Calculated properties

Formula & Space group & Case & Functional & Remark & Surface energy σ [J m-2] \\
\hline
V5Se2S2(001) slab & C2/m & 6.4 Å film & r2SCAN+D3(BJ) & doubtful: it includes the strain energy of another functional's geometry & 0.85 \\
intermetallic VPd2(100) slab & Immm & 9.4 Å film & MEAM (force field) & - & 2.23 \\
TiBi4 & C2/c & (001) surface, 4.5 Å film & HISS & doubtful: it includes the strain energy of another functional's geometry & 0.42 \\
Cd2HgTe3 (cadmium mercury telluride) & Cmc21 & (010) face, 11.9 Å film & r2SCAN+rVV10 & - & 0.29 \\
LaBiO3 (lanthanum bismuth oxide) & R-3 & (10-11) face, 10.2 Å film & MS0 & doubtful: it includes the strain energy of another functional's geometry & 0.68 \\
AgAl5 & P-3m1 & (10-10) surface, 7.4 Å film & GGA-PBEsol & - & 1.00 \\
CaLaS2 (calcium lanthanum sulfide) & P4/mmm & (110) face, 11.5 Å film & HISS+SOC & doubtful: it includes the strain energy of another functional's geometry & 0.59 \\
intermetallic Pt3Sn4(001) slab & C2/m & 10.8 Å film & PET-OMat-S (machine-learned potential) & - & 0.70 \\
intermetallic Cu6Al(11-20) slab & R-3m & 5.2 Å film & HSE & doubtful: it includes the strain energy of another functional's geometry & 1.39 \\
LaRu2AlO6 (lanthanum ruthenium aluminum oxide) & Pmn21 & (110) face, 8.9 Å film & MACE-MPA-0 (machine-learned potential) & - & 1.09 \\
Mg2GeSiO6 & P21/c & (010) surface, 5.0 Å film & SevenNet-l3i5+D3(BJ) (machine-learned potential) & - & 1.55 \\
intermetallic SrPdIn(001) slab & Pnma & 16.9 Å film & r²SCAN & - & 0.89 \\
CdHg2Zn2Se5 & Imm2 & (100) surface, 6.2 Å film & SG4 & doubtful: it includes the strain energy of another functional's geometry & 0.28 \\
intermetallic LaSc5Zn4(101) slab & P4/mmm & 13.1 Å film & DFT-LDA & doubtful: it includes the strain energy of another functional's geometry & 1.54 \\
Ta4MoVC6 (tantalum molybdenum vanadium carbide) & C2/m & (100) face, 9.3 Å film & DFT-LDA & doubtful: it includes the strain energy of another functional's geometry & 3.90 \\
Ag2CdSiS3Se(010) slab & Cm & 7.8 Å film & r2SCAN+rVV10 & - & 0.55 \\
Sc2Zn2O5 (scandium zinc oxide) & P-3m1 & (10-10) face, 8.3 Å film & r²SCAN & - & 1.34 \\
KClF2(11-20) slab & R-3m & 6.5 Å film & r2SCAN+D3(BJ)-ATM & - & 0.23 \\
intermetallic Hf5In(110) slab & P4/mmm & 4.4 Å film & r²SCAN & - & 1.57 \\
Zr5RuCo4 & P4/mmm & (110) surface, 4.5 Å film & HSE & doubtful: it includes the strain energy of another functional's geometry & 2.13 \\
intermetallic Zr4RuRh(101) slab & P4/mmm & 6.2 Å film & GGA-PBEsol & - & 2.04 \\
LaBS3(100) slab & P21/m & 15.1 Å film & DFT-LDA & doubtful: it includes the strain energy of another functional's geometry & 0.33 \\
CsRbO2Cl & Cm & (010) surface, 9.7 Å film & HSE & doubtful: it includes the strain energy of another functional's geometry & 0.13 \\
KAuTe2 (potassium gold telluride) & P4/mbm & (100) face, 12.1 Å film & DFT-LDA & doubtful: it includes the strain energy of another functional's geometry & 0.22 \\
Y5HfN6 (yttrium hafnium nitride) & C2/m & (010) face, 5.1 Å film & optB88-vdW & doubtful: it includes the strain energy of another functional's geometry & 2.52 \\
Pt4Ag & C2/m & (100) surface, 12.2 Å film & TM & doubtful: it includes the strain energy of another functional's geometry & 2.31 \\
intermetallic Ag5Cu(010) slab & Amm2 & 4.2 Å film & MEAM (force field) & - & 0.93 \\
BaCuBSe3 & C2/m & (001) surface, 14.1 Å film & PET-OMat-S (machine-learned potential) & - & 0.08 \\
intermetallic SrAg5In(100) slab & I-4m2 & 7.2 Å film & SevenNet-0 (machine-learned potential) & - & 0.66 \\
Co2Sb3 (cobalt antimonide) & R-3c & (11-20) face, 9.6 Å film & r²SCAN & - & 1.05 \\
Rb2NaRhF6 (rubidium sodium rhodium fluoride) & Fm-3m & (110) face, 12.0 Å film & PET-MAD-S 1.6+D3(BJ) (machine-learned potential) & - & 0.68 \\
intermetallic MnRh5In4(101) slab & P4/mmm & 12.4 Å film & MACE-MPA-0 (machine-learned potential) & - & 1.77 \\